Pt$_2$HfS$_6$ [R-3]; r2SCAN+D3(BJ)-ATM; conduction-band effective mass: 1.07 m₀
NaLi3S4 [C222]; DFT (PBEsol); conduction-band effective mass: 0.70 m₀
ZrHf$_2$S$_3$Se$_3$ [R3]; DFT-LDA (remark: doubtful: the gap is so narrow that the bands may be inverted); conduction-band effective mass: 0.46 m₀
Pd2SnPbF12 [R-3m]; DFT (PBEsol); conduction-band effective mass: 0.59 m₀
antimony(III) selenide, sheet; r2SCAN+D4; conduction-band effective mass: 0.14 m₀
BiLa$_2$SbO$_4$Te$_2$ [Amm2]; TM; conduction-band effective mass: 0.18 m₀
RhZrAs [F-43m]; HLE17 (remark: doubtful); conduction-band effective mass: 2.61 m₀
MnYCsBr$_6$ [P312]; HSE06 hybrid DFT; conduction-band effective mass: 0.65 m₀
BaMgS2 [Pnma]; r2SCAN+SOC; conduction-band effective mass: 0.50 m₀
InAgMgSe$_2$S [Cm]; N12; conduction-band effective mass: 0.12 m₀
IrKSe$_2$ [R-3m]; DFT-LDA; conduction-band effective mass: 0.29 m₀
Sr6Co2C6P5N [Pm]; DFT (PBEsol); conduction-band effective mass: 1.33 m₀
Mg$_2$SeI$_2$ [P-3m1]; SCAN+rVV10; conduction-band effective mass: 0.38 m₀
Mg8Zn2S8TeSe [Cm]; r2SCAN meta-GGA; conduction-band effective mass: 0.24 m₀
Cd$_2$Mg$_2$SeTe$_3$ [Amm2]; PBEsol+D3(BJ); conduction-band effective mass: 0.12 m₀
GaCdSbSe [R3m]; HSE06 hybrid DFT; conduction-band effective mass: 0.07 m₀